Computed values

Compound	Symmetry	Functional	Cohesive energy [eV per atom]	lab value
c-elemental silicon	-	AFQMC	4.748	cohesive energy 4.66 eV per atom (diamond, 0 K)
B3P2Sb	Imm2	AFQMC	4.808	-